{"compound": "fluorinated wz-ZnO(10-10), 11.9 F nm⁻²", "system": "ligand transfer F* + SiFCl3 → Cl* + SiF2Cl2, which hands Cl to a top Zn atom (originally bonded to 4 F and 1 O), 1.34 nm² surface cell", "method": "r²SCAN+rVV10", "remark": "the surface is metastable, as it has a lower form", "product-state length of the new Cl-Zn bond [angstrom]": 2.29}